r²SCAN with HSE06 band edges gives interstitial H in GaAlF6 (space group R-3) (in the growth that favours it most) a formation energy E_f of the defect with charge +1 for a Fermi level at the top of the valence band of -3.54 eV, a formation energy E_f of the defect with charge 0 for a Fermi level at the top of the valence band of 3.56 eV and a formation energy E_f of the defect with charge -1 for a Fermi level at the top of the valence band of 10.10 eV.
r²SCAN+rVV10 with HSE06 band edges gives O on Br's site in Cs2Rb3Br5 (space group C2/m) (site 4i at 0.21 0 0.3, in the growth that favours it most) a formation energy E_f of the defect with charge +2 for a Fermi level at the top of the valence band of -0.66 eV, a formation energy E_f of the defect with charge +1 for a Fermi level at the top of the valence band of -0.63 eV, a formation energy E_f of the defect with charge 0 for a Fermi level at the top of the valence band of 0.79 eV and a formation energy E_f of the defect with charge -1 for a Fermi level at the top of the valence band of 4.04 eV.
r²SCAN+rVV10 with HSE06 band edges gives In on Te's site in ScInTe3 (space group Cmc21) (site 4a at 0 0.06 0.75, in the growth that favours it most) (remark: further charges may be stable) a formation energy E_f of the defect with charge +3 for a Fermi level at the top of the valence band of 1.57 eV, a formation energy E_f of the defect with charge +2 for a Fermi level at the top of the valence band of 1.98 eV, a formation energy E_f of the defect with charge +1 for a Fermi level at the top of the valence band of 1.59 eV, a formation energy E_f of the defect with charge 0 for a Fermi level at the top of the valence band of 2.31 eV and a formation energy E_f of the defect with charge -1 for a Fermi level at the top of the valence band of 2.99 eV.
r²SCAN+rVV10 with HSE06 band edges predicts that the point defect Al_Zr in rhombohedral Hf3ZrS8 (hafnium zirconium sulfide) (space group R-3m) (Δμ at the growth limit of lowest defect ΔHf) has a formation energy E_f of the defect with charge +1 for a Fermi level at the top of the valence band of 1.50 eV, a formation energy E_f of the defect with charge 0 for a Fermi level at the top of the valence band of 1.66 eV and a formation energy E_f of the defect with charge -1 for a Fermi level at the top of the valence band of 1.85 eV.